Computed values

Crystal	Case	Functional	Remark	Result
AlSb(110) with an Ag(111) overlayer	-	r²SCAN+rVV10	-	shortest nearest-neighbour distance across the interface 2.54 Å; interfacial dipole -0.07 eV
InGaP2(001) [zincblende (100)] with a MnPd(001) overlayer	-	r²SCAN+rVV10	-	shortest nearest-neighbour distance across the interface 2.42 Å; interfacial dipole -0.52 eV
Cmcm TiSi2(010) on P4/nmm TmOI(001)	-	r²SCAN+rVV10 with HSE06 band edges	this method failed a lab check: a barrier's change between two metals on one substrate; 4f levels left out	electron barrier height 0.52 eV; hole barrier height 3.49 eV
Au/AlSb(001)	-	r²SCAN	-	interfacial energy -0.19 J m⁻²
Ru on Ge(110)	-	r²SCAN	-	interfacial energy 1.15 J m⁻²
Sr0.5Pb0.5SnO3/KTaO3 on KTaO3(001)	-	a dielectric-dependent hybrid+SOC	this method failed a lab check: barrier for electrons	CBM of KTaO3 relative to Sr0.5Pb0.5SnO3 -0.337 eV
CaO2H2(0001) contacted by PtAl(111)	-	r²SCAN+rVV10 with HSE06 band edges	this method failed a lab check: a barrier's change between two metals on one substrate	electron barrier height 2.05 eV; hole barrier height 4.09 eV
BePd/ZnO(000-1)	-	r²SCAN	-	interfacial energy -2.00 J m⁻²
amorphous Be0.9Ti0.1O1.1 on Si	-	dielectric-dependent PBE0	a learned potential made the glass; this method failed its lab check	computed gate dielectric bandgap 6.678 eV
Ru2Si/3C-SiC(001)	-	r²SCAN	-	interfacial energy 1.53 J m⁻²
RuAl2(111) contacted by Cu(111)	-	r²SCAN+rVV10 with HSE06 band edges	this method failed a lab check: a barrier's change between two metals on one substrate	electron barrier height 0.90 eV; hole barrier height -0.31 eV
Au(001)/ZrO2(001) (tetragonal zirconia structure) stack	-	r²SCAN+rVV10	-	equilibrium interfacial distance d0 2.24 Å
SrY2O4(001) contacted by MoSi2(001)	-	r²SCAN+rVV10 with HSE06 band edges	this method failed a lab check: a barrier's change between two metals on one substrate	electron barrier height 1.74 eV; hole barrier height 3.56 eV
amorphous Si1O1.45N0.36 on InGaSb2	-	r²SCAN with hybrid band edges	a learned potential made the glass; this method failed its lab check	conduction band offset (CBO, Si1O1.45N0.36 minus InGaSb2) 3.943 eV; valence band offset (VBO, barrier for holes from InGaSb2 into Si1O1.45N0.36) 3.332 eV
As_Si at the Pt2Si(001)/Si(001) interface	impurity sheet density 1.69×10¹⁴ cm⁻²	r²SCAN	the contact is strongly strained; an idealized interface; this method failed its lab check	dopant energy on the Pt sublattice deep inside Pt2Si, relative to the primary interface site 1.57 eV; dopant energy on the Si sublattice deep inside Pt2Si, relative to the primary interface site 1.57 eV
bilayer TaMn2Te3	-	r²SCAN+rVV10	this method failed a lab check: work of separation	interlayer separation energy 0.335 J m⁻²